Computed values

| Crystal | Symmetry | Case | Theory | Remark | Result |
|---|---|---|---|---|---|
| Ge_2O≡Ge• dangling bond with added NH2, near the GeO2/Ge(001) interface | - | in the germanium, 0.8 Å away from interface 1 | r²SCAN | one site in one model; the site was built around H, so may be tight; a lower structure may be missing; the passivant also bonds to other atoms; its depth differs with its charge; not checked against measurements | ΔE_rxn for passivation against N2 and H2 molecules at a mid-gap E_F of Ge (negative exothermic) -1.81 eV; passivation energy with NH3, releasing 1/2 H2 (negative if exothermic, Fermi level at Ge midgap) -0.82 eV |
| amorphous In-Ga-O with In:Ga = 1:5 | - | O atom (bonded to 1 In and 2 Ga; 2.63 Å from the defect) at interstitial H (charge -1; as H on metal; nearest metals In at 1.8 Å, In at 2.0 Å, Ga at 2.8 Å, Ga at 2.8 Å and In at 3.2 Å) | LAK on r2SCAN geometries | such values missed their lab check; a learned potential made the glass; usually not the lowest form at this charge; includes a lasting rearrangement of the glass | oxygen-17 quadrupolar coupling C_Q 5.34 MHz |
| aqueous Ti-O scission with HF as the etching species (Ti(OH)F2-OTi(OH)3 cluster for TiO2) | - | explicit solvation by 3 further H2O, 1 mol dm⁻³ etchant, mechanism in which the metal first coordinates the new ligand | PBE0-D3(BJ)/SMD//B3LYP-D4 | this method missed its lab check; the change with temperature is unreliable; rough, as its top isn't a saddle; the metal has fewer neighbors than in many solids, so may react far more easily than its film; the metal may hold too few waters; ωB97M-V's barriers on metals are below measured ones; forms with a further bridge, which can be much lower, were left out | log10 of the pseudo-first-order Eyring rate constant per bond in s⁻¹ at 80 °C and 1 mol/L etchant 3.7 |
| monoclinic HfO2 | P21/c | pair made of a hafnium monovacancy and an oxygen monovacancy, at the O site with 3 Hf neighbors (average distance 2.08 Å), spin moment 2 μB in the +2 charge state and 1 μB in the +1 charge state | HSE | from an extrapolated curve; such barriers missed their lab check, and real ones can be far lower | classical electron capture barrier at charge +2 from the configuration coordinate diagram 1.85 eV |
| self-supporting (101)-cut sheet of tetragonal anatase (I41/amd) TiO2 made up of 6 layers of cations | - | 2×1 cell, bare faces, 1 tantalum in place of titanium and 1 nitrogen in place of oxygen per 39 Å² cell, dopants in the second cation layer | r2SCAN+rVV10 | this method missed its lab check | ΔE_seg from the slab center, negative if favorable -0.143 eV per Ta |
| substitutional O on the site of a threefold N with two Si and one Ga neighbours, near the Si3N4/polar Al0.25Ga0.75N interface | - | 1.4 Å on the a-Si3N4 side of interface 1, Al0.25Ga0.75N(0001) metal face | TASK | one site in one model; shallow levels aren't counted; the defect moves or rebonds away from this site; the carrier is trapped on other atoms nearby; its depth differs with its charge | stable charge state at the VBM of Al0.25Ga0.75N 1 e; q(E_F = E_CBM), Al0.25Ga0.75N -2 e |
| oxygen vacancy near the SiO2/GaN(1-100) interface | - | a-SiO2 side, 4.5 Å from interface 1, site with 2 Si nearest neighbors | HISS | one site in one model; a metastable level in HSE06; not converged with the cell's size; the same calculation in HSE06 missed its lab check | thermodynamic charge transition level ε(+2/+1) referenced to the GaN valence band maximum 1.70 eV |
| hydroxyl-terminated α-Al2O3(0001) (15.3 μ-OH/nm²) | - | band of the Mo-Cl stretch of Cl bonded to Mo (the lower in wavenumber of 2 such; one mode per cell) at the reacting site after the step O-MoCl4* + H2O → O-MoCl3(OH)* + HCl (earlier: MoCl5 binds at O-H and loses Cl as HCl), lateral cell size 1.4 nm² | GGA-PBEsol | not checked against measurements; the product may have lower forms; less sure, as it couples to atoms that were held | infrared band strength per cell for out-of-plane polarisation 0.9 km/mol |
| zinc-blende CdTe | F-43m | Ta on Cd's site | HSE | - | luminescence band width at room temperature for capture of an electron by the defect with charge +2 0.25 eV |
| Ge-H bond breaking of Ge(GeH3)3-H, modeling germanium, by water with the help of H3PO4 in aqueous medium | - | direct mechanism with no adduct intermediate, 3 additional explicit waters, etchant concentration 1 mol/L | LC-ωPBE-D3(BJ)/SMD//B3LYP-D4 | this method missed its lab check; ωB97M-V's barriers for Ge and SiGe are far above those from measured etch rates | Gibbs energy of activation at 25 °C taken as the largest increase from the reactants or any preceding minimum 157.2 kJ mol⁻¹; log10 of the pseudo-first-order Eyring rate constant per bond in s⁻¹ at 25 °C and 1 mol/L etchant -14.8 |
| gas-phase dissociative ionization e⁻ + NbCl5(py) → NbCl4(py) + Cl⁺ + 2 e⁻ | - | py: pyridine | r2SCAN-D4//ωB97X-D3(BJ) | not checked against measurements | E_th (thermochemical, 0 K) 16.22 eV |
| amorphous InGaZnO4 of low density (5.53 g/cm³) | - | O atom (neighbours Ga at 1.86 Å (which has 4 O), Zn at 1.91 Å (4 O), In at 2.10 Å (5 O)), defect-free, quenched sample 8, 1 eV broadening, energy scale calibrated to ZnO's measured peak | r2SCAN with a full core hole | such values missed their lab check; a learned potential made the glass | onset energy of the oxygen K-edge NEXAFS spectrum at the 0.25 Mb level 532.15 eV; centre of gravity of the oxygen K-edge X-ray absorption spectrum over 528–548 eV 538.51 eV; E_peak (O K-edge XAS, peak 1 of 3) 534.4 eV; absorption peak position E_peak at the O K edge (peak 2 of 3) 536.8 eV; position of the 3rd of 3 oxygen K-edge X-ray absorption peaks 543.2 eV |